DFT results

According to DFT-PBEsol, MnIr2Al4 in No. 166 has a N(E) within ~0.2 eV of EF of 0.324 states/eV per atom, a spin polarisation in the vicinity of the Fermi level of -19.34 %, a maximum site-projected spin moment of 2.995 μB and a mL (most magnetic element) of 0.050 μB. At the DFT-PBEsol level, BeZnSn2As4 in I-42m shows an energy at which optical absorption first reaches 10 per micrometre of 1.461 eV, a reflectance (589 nm) of 41.23 %, a refractive index at 589 nm of 4.018, a k at 589 nm of 1.472, a refractive index at 193 nm of 1.042 and a k at 193 nm of 2.371.